Computed values

Formula	Symmetry	System	Method	Wavenumber of the lowest-lying optical phonon at the Brillouin zone centre (negative if imaginary) [1/cm]
Ca6SnS8	Fm-3m	-	PET-OMat-S (machine-learned potential)	94.32
GaAlIn2SbAs3	Cm	-	HSE06	64.59
Ga4N3P	P3m1	-	r2SCAN	76.00
Ga2TeS	P63mc	+2.4% biaxial strain in the (0001) plane, other dimensions held	HSE06+D3	15.14